Calculated properties

When the Al_{C}-Al_{C} complex in diamond (C) (charge-state-specific ground-state geometry) is calculated with HSE06 hybrid DFT, the lowest principal elastic dipole moment at charge +1 and EF = Ev (positive sign: defect expands the lattice) is 22.5 eV, the intermediate principal component of the defect elastic dipole in charge state +1, Fermi energy at the valence-band maximum, positive for a defect that expands the host is 54.4 eV and the largest elastic dipole eigenvalue at charge +1, Fermi energy at the valence-band maximum (positive if the lattice expands) is 63.4 eV.
We ran RPBE on r2SCAN geometries on one impact of a neutral 50 eV Ar atom on pristine Ru(0001) (incidence: normal, aim offset: 0.1 Å from the highest Ru, impact parameters: 0.10 Å (Ru, top) and 1.48 Å (Ru, 2.0 Å below top), slab: 0 K, frame: max. force on projectile) (remark: not checked against measurements; one trajectory, not a mean) and found that its potential energy with respect to the substrate at rest and the projectile at infinite separation is 37.68 eV.